Computed values

| crystal | symmetry | case | theory | result |
|---|---|---|---|---|
| In2GaAlS6 | #187 | - | DFT (PBE) | frequency of the lowest Γ-point optical mode (negative values denote imaginary frequencies) -102.1 cm⁻¹ |
| PtPdNi4 | #166 | - | PET-OMat-S (machine-learned potential) | frequency of the lowest Γ-point optical mode (negative values denote imaginary frequencies) -84.33 cm⁻¹ |
| PdAu3Cu | #156 | - | PET-OMat-S (machine-learned potential) | frequency of the lowest Γ-point optical mode (negative values denote imaginary frequencies) 53.98 cm⁻¹ |
| CuAu-I AlGaAs2 | - | - | DFT (LDA) | frequency of the lowest Γ-point optical mode (negative values denote imaginary frequencies) 84.26 cm⁻¹ |
| Hf3Si3N8 | #174 | - | DFT (PBE) | frequency of the lowest Γ-point optical mode (negative values denote imaginary frequencies) 27.30 cm⁻¹; mean clamped-ion dielectric constant 5.524 |
| Al3NPAs | Imm2 | - | DFT (r2SCAN) | frequency of the lowest Γ-point optical mode (negative values denote imaginary frequencies) 114.3 cm⁻¹ |
| yttrium orthoaluminate (YAlO3) | #146 | - | MACE-MPA-0 (machine-learned potential) | frequency of the lowest Γ-point optical mode (negative values denote imaginary frequencies) 153.5 cm⁻¹ |
| InGaS2 | - | sheet | PBE+D3(BJ) | frequency of the lowest Γ-point optical mode (negative values denote imaginary frequencies) 53.33 cm⁻¹ |